DFT results

Calculations on a tin–niobium defect pair (Sn_Hf–Nb_Hf) in m-HfO2 (charge -2, spin 1/2, about C1 symmetry, nucleus: O with 1 Nb at 2.04 Å and 2 Hf at 2.07 to 2.13 Å, 2.04 Å from the atom with the most spin) with r2SCAN on HSE06 geometries yield a ¹⁷O quadrupolar coupling constant C_Q of 1.65 MHz and a site spin magnetisation (Voronoi-cell integration) of 0.036 electrons.